Simulation summary

DFT-r2SCAN predicts that a Ga atom (bonded to 4 O; 3.68 Å from the defect) at interstitial H (charge -1; as H on metal; nearest metals Zn at 1.6 Å, Zn at 1.8 Å, Zn at 3.3 Å, Ga at 3.4 Å and Ga at 3.7 Å) in amorphous InGaZnO4 of low density (5.24 g/cm³) (remark: such values missed their lab check; a learned potential made the glass; usually not the lowest form at this charge) has a C_Q(⁷¹Ga) of -10.3 MHz and an electric field gradient asymmetry parameter of 0.66.